Calculated properties

crystal & symmetry & case & functional & result \\
\hline
Ru2Cu7Al3 & I-4m2 & - & BEEF-vdW & density of states within about 0.4 eV of the Fermi level 0.446 states/eV per atom; spin polarisation near the Fermi level -4.88 %; largest spin moment on one atom 0.296 μB \\
Y2ScMo9 & R-3m & - & r²SCAN & density of states within about 0.4 eV of the Fermi level 0.848 states/eV per atom \\
UTcC₂ & Pnma, orthorhombic & - & revTPSS & density of states within about 0.4 eV of the Fermi level 1.198 states/eV per atom \\
Au6InO8 & Fm-3m & - & rSCAN & density of states within about 0.4 eV of the Fermi level 0.414 states/eV per atom \\
Fe₂Co₂Pd₄As₃P & Fmm2, orthorhombic & - & optB88-vdW & density of states within about 0.4 eV of the Fermi level 0.836 states/eV per atom \\
ReWSe₄ & P-3m1, trigonal & P = 6 GPa & rev-vdW-DF2 & density of states within about 0.4 eV of the Fermi level 0.506 states/eV per atom \\
Fe₂Au₃Ge & P6₃/mmc, hexagonal & lattice parameters set to Fe₂Cu₃Ge values & PBEsol & density of states within about 0.4 eV of the Fermi level 0.650 states/eV per atom; spin polarisation near the Fermi level -53.46 %; largest spin moment on one atom 2.440 μB \\
Mg₃HfTi₂Cu₆ & Cmmm, orthorhombic & - & HSE06 & density of states within about 0.4 eV of the Fermi level 0.395 states/eV per atom; spin polarisation near the Fermi level 8.84 %; largest spin moment on one atom 0.744 μB \\
CuSc₄MnSe₈ & R3m, rhombohedral & - & r²SCAN & density of states within about 0.4 eV of the Fermi level 0.183 states/eV per atom; spin polarisation near the Fermi level 80.99 %; largest spin moment on one atom 4.175 μB \\
Sn₅Ge₁₀Pb & P3m1, trigonal & - & optB88-vdW & density of states within about 0.4 eV of the Fermi level 0.120 states/eV per atom \\
Sb3AsS3 & R-3m & +1.5% biaxial strain in the (0001) plane & LDA & density of states within about 0.4 eV of the Fermi level 0.106 states/eV per atom \\
Ti2Ir3Ru3 & P-3m1 & - & SCAN & density of states within about 0.4 eV of the Fermi level 0.949 states/eV per atom \\
URuGa5 & P4/mmm & - & LDA & density of states within about 0.4 eV of the Fermi level 0.889 states/eV per atom; largest spin moment on one atom 1.441 μB \\
SrCdCu₄O₆ & Pmm2, orthorhombic & - & PBEsol+U & density of states within about 0.4 eV of the Fermi level 0.292 states/eV per atom \\
AuSnSb & P4222 & - & HSE06 & density of states within about 0.4 eV of the Fermi level 0.332 states/eV per atom \\
Mo3Co4Ni5 & P4/mmm & -1.5% uniaxial strain along [110] & r²SCAN & density of states within about 0.4 eV of the Fermi level 1.251 states/eV per atom; energy relative to the unstrained cell 2.409 meV/atom; uniaxial stress, positive in tension -4.713 GPa \\